Calculated properties

| Crystal | Space group | Method | Volume [Å³/atom] |
|---|---|---|---|
| SrPd3Si5 | R3m | r2SCAN | 18.9 |